- cubic ZnCdGa4O8 (space group F-43m, No. 216), -4.5% biaxial strain in (001), no Poisson relaxation: HSE06@PBE theoretical bandgap energy 4.14 eV
- 2H-tin disulfide (space group P-3m1, No. 164), under +2.25% shear between [11-20] and [0001]: DFT-LDA (remark: doubtful: it includes the strain energy of another functional's geometry) strain energy 0.281 meV atom⁻¹